According to r2SCAN+rVV10, against HSE06's band edges, Sb on Te's site in Na2HgSiTe4 (space group I-42m) has a deepest defect level measured from the nearest band edge of 0.38 eV, a donor CTL below the CB minimum of 0.38 eV, an acceptor level above the VBM of 0.70 eV, a classical capture barrier of 0.13 eV and a photon energy at the acceptor emission maximum of 0.39 eV.

At the r2SCAN+rVV10, against HSE06's band edges level, interstitial H in Pb2Ti3O8 (space group C2/m) shows a deepest defect level measured from the nearest band edge of 0.54 eV, a donor CTL below the CB minimum of 0.54 eV, an acceptor level above the VBM of 2.28 eV and a formation energy of interstitial H⁺ with the Fermi level at the valence band maximum (H₂ gas reference) of -0.80 eV.

According to a hydrogen-like model (on r2SCAN+rVV10's band mass), the point defect Hᵢ in trigonal Bi₄As₂Se₃ (space group P3̄m1) (remark: a hydrogen-like estimate) has a deepest defect level measured from the nearest band edge of 0.00 eV and a donor CTL below the CB minimum of 0.00 eV.

According to r2SCAN+rVV10, against HSE06's band edges, the point defect Ge_P in monoclinic Ca₃P₂ (tricalcium diphosphide) (space group C2/m) has a deepest defect level measured from the nearest band edge of 1.15 eV, a depth of the Ge donor level below the CBM of 1.80 eV and a Ge acceptor transition level relative to the VBM of 1.15 eV.

According to r2SCAN, against HSE06's band edges, the point defect Znᵢ in rhombohedral Zn₂Ga₂O₅ (space group R3m) has a deepest defect level measured from the nearest band edge of 0.80 eV.

At the r2SCAN+rVV10, against HSE06's band edges level, the point defect As_Se in monoclinic Se₂O₅ (diselenium pentoxide) (space group P2₁/c) shows a deepest defect level measured from the nearest band edge of 1.50 eV and a dopant acceptor ionization energy EA − EV of 1.50 eV.

At the r2SCAN+rVV10, against HSE06's band edges level, the point defect Alᵢ in tetragonal CuGa₃As₂Te₂ (space group P4̄m2) shows a deepest defect level measured from the nearest band edge of 0.34 eV.

According to r2SCAN, against HSE06's band edges, interstitial Ga in Ag2MgGeO4 (space group I-4) has a deepest defect level measured from the nearest band edge of 0.71 eV.

At the a hydrogen-like model (on r2SCAN+rVV10's band mass) level, the point defect Be_Al in tetragonal Al₂GeTe (space group I4̄2d) (remark: a hydrogen-like estimate) shows a deepest defect level measured from the nearest band edge of 0.04 eV and an acceptor level above the VBM of 0.04 eV.

According to a hydrogen-like model (on r2SCAN+rVV10's band mass), the point defect Hᵢ in 1T-titanium(IV) sulfide (remark: a hydrogen-like estimate) has a deepest defect level measured from the nearest band edge of 0.00 eV and a donor CTL below the CB minimum of 0.00 eV.

According to r2SCAN+rVV10, against HSE06's band edges, the point defect Hᵢ in WZ indium(III) phosphide has a deepest defect level measured from the nearest band edge of 0.34 eV, a donor CTL below the CB minimum of 0.34 eV, an acceptor level above the VBM of 1.13 eV and a H⁺ interstitial formation energy at the valence band edge of 0.98 eV.

At the r2SCAN, against HSE06's band edges level, the point defect Li_Zn in ZnO (zinc(II) oxide) shows a deepest defect level measured from the nearest band edge of 0.37 eV and an acceptor level above the VBM of 0.37 eV.